Computed values

formula; space group; case; method; theoretical band gap E_g [eV]
Ca2MnI6; P-31m, No. 162; -; LDA; 1.36
Pt2Cu3; I4/mmm, No. 139; -; rev-vdW-DF2+SOC; 0.00
PtPd2Al; Fmmm, No. 69; ε_[100] = -2%, uniaxial; r²SCAN-L; 0.00
AgAl3; P63/mmc, No. 194; in the RuAl3 lattice; WC; 0.00
SrAg2Te2; C2/c; -; HISS; 2.13
Y6CoBiSb; P-6, No. 174; -; OFR2; 0.00
Zr4HfMoN6; C2/m, No. 12; -; PBEsol+DMFT; 0.00
C4H10N4O2; P21/c, No. 14; [010]–[001] shear strain: +3.6%; SCAN0; 6.79